With HSE, we obtain for the (111) surface plane of Rh3Ir (space group No. 221) (slab thickness = 6.6 Å) a N(E) within ~0.2 eV of E_F of 1.003 states/eV per atom. With r2SCAN+SOC, we obtain for a neutral Ca vacancy in CaPt2ZnSi (space group P4/nmm) (30-atom cell, from the pure elements) (remark: doubtful: it includes the strain energy of another functional's geometry) a defect formation enthalpy ΔH_f of 3.49 eV. As measured, bulk Ag2K2GeSe4 (orthorhombic) has a band gap of 2.0 eV. Calculations on the (010) surface plane of Ag2K2GeSe4 (space group No. 70) (slab thickness = 10.2 Å) with HSE yield a calculated band gap of 2.44 eV. With r²SCAN, we obtain for a (100) thin film of AlAgZr (~11 Å thick, outermost Ag replaced by Pd) a N(E) within ~0.2 eV of E_F of 0.656 states/eV per atom. With MACE-MPA-0 (machine-learned potential), we obtain for HfGeN2O (space group No. 9) a softest optical mode frequency at q = 0 (negative if unstable) of 77.22 cm^-1. Calculations on AgPdSc2 (space group No. 123) with r²SCAN yield an average volume per atom of 18.9 A^3/atom. With PET-OMAD-S (machine-learned potential), we obtain for the (001) surface plane of Ta2ZrC3 (space group No. 139) (slab thickness = 20.3 Å) a surface energy σ of 1.82 J m-2. Calculations on HgCd7S7Se (space group No. 8) with WC yield a calculated width of the largest electronic gap close to E_F of 0.688 eV and a calculated energy of the lowest unoccupied state relative to the highest occupied state of 0.688 eV. Calculations on Ge at the Ga position (Ge_{Ga}) in Al2GaBN4 (space group No. 82) (site fraction 1/5) with r2SCAN+rVV10 (remark: doubtful: the moment doesn't fit the electron count, so bands are partly filled on this k-mesh) yield a cell spin magnetic moment of 0.629 Bohr magnetons and a largest local magnetic moment (spin contribution) of 0.008 Bohr magnetons. With WC, we obtain for the (110) surface plane of CdKRbO2 (space group No. 107) (slab thickness = 5.6 Å) (remark: doubtful: it includes the strain energy of another functional's geometry) a surface energy σ of 0.25 J m-2. Calculations on Cu2Ag3Co (space group No. 12) with OFR2 yield a total magnetic moment per atom of 0.28 μB/atom. Calculations on the (100) surface of Y4Al2O (space group I4/mmm) (11.4 Å film) with MACE-MPA-0 (machine-learned potential) yield a surface energy σ of 0.95 J m-2. With HSE, we obtain for PbBaF6 (space group No. 166) a calculated width of the largest electronic gap close to E_F of 5.526 eV and a calculated energy of the lowest unoccupied state relative to the highest occupied state of 5.526 eV. Calculations on a neutral Al vacancy in ZrRhAl2 (space group P4/mmm) (32-atom cell) with r²SCAN yield a N(E) within ~0.4 eV of E_F of 0.576 states/eV per atom. Calculations on Al2In3P2As3 (space group No. 44) with HISS yield a calculated direct band gap of 1.868 eV. With PET-MAD-S 1.6 (machine-learned potential), we obtain for neutral antisite Zr on the Ag sublattice (Zr_{Ag}) in AgAu6Zr (space group No. 12) (relative to the pure elements, supercell of 32 atoms) a defect formation enthalpy ΔH_f of -1.35 eV.